{"formula": "adsorbed-state dissociation Cu(CF3C(O)CC(CF3)O)* → Cu* + CF3C(O)CC(CF3)O* on θ-CuAl2(001) terminated by Al", "xc": "rev-vdW-DF2", "Cu-C distance in the transition state (breaking bond) [Å]": 2.34, "magnitude of the transition state's imaginary frequency (rigid slab) [cm-1]": 1, "net Bader charge on the adsorbate in the transition state [e]": -3.48, "zero-point correction to the forward barrier [eV]": -0.01}
{"formula": "splitting of MgH(g) into atomic magnesium and atomic hydrogen", "xc": "CCSD(T)//ωB97X-D3(BJ)", "remark": "not checked against measurements", "bond dissociation energy at 0 K [eV]": 1.26}
{"formula": "reaction AlF3(CO)(g) + e⁻ → AlF3(g) + CO⁺(g) + 2e⁻", "xc": "PBE0-D3(BJ)//ωB97X-D3(BJ)", "remark": "not checked against measurements", "thermochemical threshold energy at 0 K [eV]": 14.62}
{"formula": "Ge-Sn bond breaking by OH⁻(aq) in GeSn modeled as a GeF3-SnH3 cluster", "case": "plus 3 explicit H2O, etchant conc. 1 M, proceeding associatively", "xc": "r2SCAN-D4/SMD//B3LYP-D4", "remark": "this method missed its lab check", "Gibbs energy barrier at 25 °C (largest rise from the reactants or any minimum reached first) [kJ/mol]": 88.3, "log10 of the Eyring rate per bond in s⁻¹ (25 °C, 1 mol/L of etchant)": -2.7}
{"formula": "the bcc Mo(110) / about 5 Å of melt-quenched TiN / bcc Mo(110) junction", "case": "the lowest in energy of 3 small samples, listed from the bottom up, close-packed rows parallel", "xc": "r2SCAN + Landauer transport", "remark": "this method missed its lab check on sharp joins of pure metals; a learned potential made the glass; the film has reacted with the leads", "specific resistance [fΩ m²]": 2.26, "mean electron reflection probability [%]": 72.3, "Landauer conductance per area [×10¹⁵ S/m²]": 0.3203}
{"formula": "W in place of one Ir atom in the top plane of the stepped Ir(211) surface", "xc": "BEEF-vdW on rescaled rev-vdW-DF2 geometries", "remark": "the same calculation in rev-vdW-DF2 missed its lab check on pure metals", "substitution energy (W taken from solid W, Ir returned to solid Ir) [eV]": -0.16, "segregation energy (from the like site 4.6 Å deep, negative if this site is favored) [eV]": 0.88}
{"formula": "gaseous GaMe(SH)⁻", "case": "singlet, anion of: methyl(sulfanyl)gallium", "xc": "ωB97X-D3(BJ)", "Ga-C distance [Å]": 2.082, "Ga-S distance [Å]": 2.397, "C-Ga-S angle [degrees]": 92}
{"formula": "gas-phase dissociation SnH3(iPr) → SnH3 + iPr", "xc": "PBE0-D3(BJ)//ωB97X-D3(BJ)", "remark": "not checked against measurements", "bond dissociation energy at 0 K [eV]": 2.44}